Ca₂Zn₃ (space group P4/mbm)
functional: DFT (PBEsol)
remark: without LO-TO splitting
top zone-centre optical mode: 218 cm⁻¹

ScPdP (space group Pnma), neutral palladium-on-phosphorus antisite, 24-atom supercell
functional: DFT (r2SCAN)
average outward breathing displacement of the defect's nearest neighbours: 0.077 Å
maximum displacement of a host atom from its unrelaxed position: 0.203 Å

Ga₃Al₄BN₈ (space group Cm), neutral boron self-interstitial, 48-atom supercell
functional: DSH
remark: doubtful
theoretical largest gap near EF: 1.976 eV

MgCd₂SSe₂(112̄0) slab (space group P3m1), slab thickness = 7.8 Å
functional: HISS+SOC
electron affinity (EA): 3.78 eV

La₂Pd₄Sb₃As (space group P4̄m2), neutral lanthanum vacancy, 30 atoms per supercell, pure elements as reference
functional: DFT (r2SCAN)
formation enthalpy: 4.50 eV

Ca2CuFeO3S (space group P4/nmm), (100) surface, 7.5 Å film
functional: hybrid DFT (HSE06)
E_vac − E_VBM: 4.06 eV

Ge₅Si(010) slab (space group P2₁/m), 8.0 Å layer with hydrogen surface passivation
functional: hybrid DFT (HSE06)
slab thickness between the outermost non-H nuclei: 5.965 Å
shortest distance between non-H atoms: 2.388 Å

IrCo₄Ni₂ (space group R3m)
functional: MACE-MPA-0 (machine-learned potential)
remark: without LO-TO splitting
top zone-centre optical mode: 241 cm⁻¹

Fe2Co2Pd, (101) film, about 11 Å thick (on the ordered crystal's own axes), with Pt for the outermost Co
functional: DFT-LDA
maximum local spin moment: 3.032 μ_B

HgC₄N₂H₄Br₂ (space group C2/m), neutral carbon-on-nitrogen antisite, 26-atom supercell
functional: M05-2X
theoretical energy gap between occupied and unoccupied states: 3.999 eV
total magnetic moment per cell: 1 μ_B
maximum local spin moment: 0.358 μ_B

Au₄In (space group C2/m), neutral indium-on-gold antisite, 30-atom supercell
functional: r2SCAN+D3(BJ)-ATM
density of states N(E) averaged over approximately EF ± 0.4 eV: 0.251 states/eV per atom

L12 Ni₃Fe, beryllium substitutional on iron, substitution level 1/8
functional: r2SCAN-L
remark: doubtful: it includes the strain energy of another functional's geometry
substitution energy: -0.34 eV